First-principles data

- ordered Hg₀.₆Zn₀.₄Se [Cm]: DFT-HSE06 calculated width of the largest electronic gap close to E_F 0.370 eV, calculated gap between the highest occupied and lowest unoccupied levels 0.370 eV
- FeB₄ [P6₃/mmc]: PBEsol+DMFT largest persistent d-electron local moment in the paramagnet 0.401 μ_B, maximum short-time (τ = 0) d-shell moment 1.722 μ_B, quasiparticle mass enhancement factor m*/m_b 1.551
- Ir₈Cu [I4/mmm]: PET-MAD-S 1.6 (machine-learned potential) atomic volume 14 Å^3/atom
- TeO3 [C2/m], sheet, 3 layers: rVV10 E_vac − E_CBM 7.3 eV
- Y₄Au₅In [P4/mmm]: PET-MAD-S 1.6 (machine-learned potential) atomic volume 23 Å^3/atom
- PbZrO₃ [Pbam], titanium replacing zirconium, substitution level 1/8: GW (G0W0 from r²SCAN) calculated width of the largest electronic gap close to E_F 3.808 eV, calculated gap between the highest occupied and lowest unoccupied levels 3.808 eV
- ThZn4 [I4/mmm], (100) surface, 8.4 Å film: DFT-r2SCAN density of electronic states g(E) within roughly 0.2 eV on either side of the Fermi level 0.767 states/eV per atom
- Co₃NiAs₃S₅ [R3], chromium replacing cobalt, substitution level 1/6: DFT-PBEsol density of electronic states g(E) within roughly 0.4 eV on either side of the Fermi level 0.411 states/eV per atom
- minium (Pb₃O₄), phosphorus replacing oxygen (site 1 of 2), substitution level 1/16: DFT-PBEsol total spin magnetic moment of the cell 0.999 μ_B, largest local spin magnetic moment μ_spin 0.345 μ_B
- Pd₃Ag₁₃ [Amm2], gold replacing silver (site 4 of 7), substitution level 1/26: r²SCAN+SOC density of electronic states g(E) within roughly 0.4 eV on either side of the Fermi level 0.250 states/eV per atom
- Ti6In2O [P-3m1], (10-10) surface, 5.1 Å film: DFT-PBEsol calculated E_g 0.0 eV
- Mg₂Zn₃Al₂, (010) slab, ~10 Å thick, indexed on the ordered crystal's axes, outermost Mg replaced by Ag: DFT-HSE06 (remark: doubtful) density of electronic states g(E) within roughly 0.2 eV on either side of the Fermi level 0.356 states/eV per atom
- ordered LaGa₀.₅Al₂.₅ [Amm2], lead replacing gallium, substitution level 1/4: DFT-r2SCAN lattice parameter along the a axis 4.584 Å, lattice parameter b 6.742 Å, c lattice constant 11.69 Å, average bond length at the dopant site (6 nearest neighbors) 2.942 Å, lattice volume change on a per-atom basis 1.417 %
- Ir₄Rh [R-3m], neutral rhodium-on-iridium antisite (next to 9 Ir and 3 Rh), calculated in a cell of 35 atoms: DFT-PBEsol density of electronic states g(E) within roughly 0.4 eV on either side of the Fermi level 1.023 states/eV per atom
- TiTaW₆ [P4/mmm]: r²SCAN+SOC density of electronic states g(E) within roughly 0.4 eV on either side of the Fermi level 0.583 states/eV per atom
- Pb₂Cd₆Se₅Te₃ [P1], neutral tellurium monovacancy (site 3 of 3), supercell size: 32 atoms, reference: pure elements: DFT (LDA) (remark: doubtful: it includes the strain energy of another functional's geometry) defect formation enthalpy ΔH_f 2.7 eV